Calculated properties

* AlB3N4 (P-43m): MACE-MPA-0 (machine-learned potential) ΔE$_{f}$ -1.02 eV atom⁻¹
* As2SeTe2 (R-3m): PBE+D3 (remark: doubtful: it includes the strain energy of another functional's geometry) ΔE$_{f}$ -0.06 eV atom⁻¹
* rhombohedral LaScAl$_{2}$O$_{6}$ (R32): LAK hole eff. mass (directional harmonic avg.) 1.052 mₑ
* Zn6SSe4Te (P3m1): LDA (remark: doubtful: it includes the strain energy of another functional's geometry) ΔE$_{f}$ -0.60 eV atom⁻¹